Computed values

We ran rev-vdW-DF2 on the reaction cyclo[C(CH3)(CHC(CH3)(O))OSi]* → SiC(CH3)(CHC(CH3)(O))(O)* on Rh(100) (remark: further bonds break past the saddle) and found that its O-Si distance in the transition state (breaking bond) is 2.26 Å, its magnitude of the transition state's imaginary frequency (rigid slab) is 165 cm-1, its net Bader charge on the adsorbate in the transition state is 0.17 e and its zero-point correction to the forward barrier is -0.04 eV.